DFT results

## Ba5 Cr5 O14 (P-3m1), double counting: fixed, kelvin: 600
r2SCAN+DMFT at 600 K with a fixed double counting results
spectral weight on magnetic ions normalised to the total at the poorer edge of the DMFT energy gap, assigned 0 if there is no gap or a broad band sets it: 0.00 %

## strontium zinc silicate (001) (P-421m)
r²SCAN results
E_surf: 1.18 J/m^2

## γ-diindium triselenide, temperature: 300
Boltzmann equation in PBEsol results
mean κL at 300 K (BTE, PBEsol): 1.09 W m-1 K-1
smallest eigenvalue of κ_lat (PBEsol, phonon BTE, T = 300 K): 1.09 W m-1 K-1
PBEsol-BTE phonon thermal conductivity anisotropy factor (maximum/minimum) at T = 300 K: 1.00
phonon ⟨Γ/ω⟩ at 300 K (PBEsol, BTE): 3.00 %
interband tunnelling share of κ_lat at 300 K (Boltzmann equation, PBEsol functional): 13.00 %
lab value: In2Se3 (α): thermal conductivity = 1.05 W/(m K) (300 K)

## Al4 C5 Ta2 (R-3m)
PBEsol results
ωln including spin–orbit interaction: 20.6 meV
London magnetic penetration depth of the defect-free crystal with spin-orbit coupling (SOC): 90 nm
ξ0 (clean limit, with SOC): 116 nm
superconducting gap variation over the Fermi surface with SOC: 27 %
product λ⟨ω²⟩ of EPC constant and mean square phonon frequency (SOC included): 825 meV²

## Chevrel-phase NdMo6S8
r2SCAN+rVV10 results
ħω_p (max): 2.02 eV
ratio of the largest to the intermediate principal plasma frequency: 1.78

## Al3 Ge2 Pd1 Y3 (P-62m)
r²SCAN results
relative spread of the superconducting gap over the Fermi surface (r2SCAN, with any SOC correction): 95 %
intrinsic London penetration depth from r²SCAN, with any correction for spin-orbit coupling: 78 nm
intrinsic coherence length ξ0 (r²SCAN, SOC-corrected where applicable): 530 nm
electron–phonon coupling constant times mean square phonon energy (r2SCAN, including any spin–orbit correction): 196 meV²
ω_log (r2SCAN, with any SOC correction): 17.8 meV

## Al1 Br1 Ca2 O3 (P4/nmm)
r²SCAN results
bulk elastic modulus: 46 GPa

## N2 Si1 Sr1 (100) (P21/c)
r2SCAN+rVV10 results
valence band maximum below the vacuum level: 2.34 eV

## FeCo5Ga4 (R-3m), wavelength: 633, thickness: 10
r2SCAN, for the best-conducting or the mean polarisation results
remark: above a zero of ε1 at 1.41 eV that is too damped to count
energy of the first plasmon for the polarisation of highest conductivity or averaged over polarisations: 18.20 eV

## olivine-type Mg2SiS4 (Pnma)
r²SCAN results
highest principal lattice thermal conductivity (LTC) at 300 K from an r2SCAN phonon BTE calculation: 6.55 W m-1 K-1

## Sr4SeS3 (C2/m)
r2SCAN's bands fitted to HSE06's (with spin-orbit coupling) results
band-gap energy of the bands employed, from HSE06 with spin-orbit coupling (SOC): 3.20 eV

## CaYO(BO3) (Pnma)
HSE06 results
computed minimum direct energy gap: 6.06 eV
computed Eg (with SOC): 6.06 eV

## Gd4 Na1 S5 (R-3m), temperature: 300
r²SCAN results
remark: without scattering by electrons or spins; metallic, and in good metals electrons carry most of the heat; the lattice part leaves out scattering by electrons, so may be too high
highest principal lattice thermal conductivity (LTC) at 300 K from an r2SCAN phonon BTE calculation: 9.04 W m-1 K-1
r2SCAN-BTE orientationally averaged lattice thermal conductivity at 300 K in the isotopically pure limit: 7.34 W m-1 K-1
aa component of the lattice thermal conductivity tensor at 300 K (BTE with r2SCAN force constants): 9.04 W m-1 K-1
κ_lat,b (300 K, BTE, r2SCAN): 9.04 W m-1 K-1
c-axis lattice thermal conductivity at 300 K from the Boltzmann transport equation with r2SCAN: 3.00 W m-1 K-1

## alpha-tin(II) selenide, gap: HSE06, wavelength: 589, thickness: 500
an independent-particle absorption spectrum (r2SCAN+rVV10, shifted to HSE06's gap) results
computed absorption onset offset E_onset − Eg: 0.36 eV
n(589 nm): 5.09
birefringence at 589 nm: 0.704
lab value: refractive index = 3.595 (extrapolated to infinite wavelength)

## Mg2ZrO4 (P4122)
r2SCANh results
remark: without LO-TO splitting
highest phonon wavenumber at q = 0 (without LO–TO splitting): 699 1/cm

## Ag2BeSiTe4 (I-4)
r2SCAN+rVV10 results
aa component of the lattice thermal conductivity tensor at 300 K (BTE with r2SCAN force constants): 1.59 W m-1 K-1
κ_lat,b (300 K, BTE, r2SCAN): 1.59 W m-1 K-1
c-axis lattice thermal conductivity at 300 K from the Boltzmann transport equation with r2SCAN: 1.32 W m-1 K-1
thermal-conductivity-weighted median phonon mean free path at 300 K from r2SCAN BTE calculations: 40.3 nm
r2SCAN-BTE orientationally averaged lattice thermal conductivity at 300 K in the isotopically pure limit: 1.51 W m-1 K-1
4ph scattering rate Γ_4ph normalised by the total rate for heat-carrying modes at 300 K (BTE with r2SCAN force constants): 23.0 %